Compound, Symmetry, Theory, Result
V5Si4O13F2, P1, hybrid DFT (HSE06), calculated minimum vertical gap between the valence and conduction bands 1.32 eV
V2MoS6, R-3m, r²SCAN+rVV10, theoretical density 4.02 g cm⁻³; energy relative to competing phases 119 meV per atom; cohesive energy of the solid 4.73 eV/atom; density of states at the Fermi energy 0.26 per eV per atom
SrAg2SnO4, "Pbcm, no. 57", DFT (r2SCAN), net spin moment 0.0 Bohr magnetons per atom
Fe5B3, "I4/mcm, no. 140", DFT (r2SCAN), bulk elastic modulus 226 GPa
ScAlTiO5, "C2/c, no. 15", DFT (r2SCAN), theoretical density 3.44 g cm⁻³; energy relative to competing phases 85 meV per atom; cohesive energy of the solid 6.72 eV/atom
MnCu2 (103), "P4/nmm, no. 129", DFT (r2SCAN), surface energy σ 1.7 J/m²
Sn2SiTe6, "Cm, no. 8", r²SCAN+rVV10, E_form -0.1 eV/atom
Ti2Cr2AlC3, "P6_3/mmc, no. 194", DFT (PBEsol), E_form -0.6 eV/atom